formula & space group & case & method & remark & result \\
\hline
La3 Pd1 & Pnma & (100) slab, film thickness 10.8 Å & r2SCAN meta-GGA & - & density of states within about 0.2 eV of the Fermi level 1.280 states/eV per atom \\
Ag3 Au2 Y3 & P31m & neutral point defect H$_{i}$, 24-atom supercell, referenced to the pure elements & r2SCAN+SOC & doubtful: it includes the strain energy of another functional's geometry & defect formation energy -0.26 eV \\
In1 S2 Te1 & R$\bar{3}$m & (10$\bar{1}$0) slab, film thickness 10.9 Å & r2SCAN meta-GGA & - & density of states within about 0.2 eV of the Fermi level 0.158 states/eV per atom \\
Zr3PtCu2Al3 & P31m & neutral Pt-on-Al antisite, 27-atom cell & r2SCAN meta-GGA & - & mean outward shift of the defect site's first shell of neighbours -0.007 Å; largest shift of a host atom 0.182 Å \\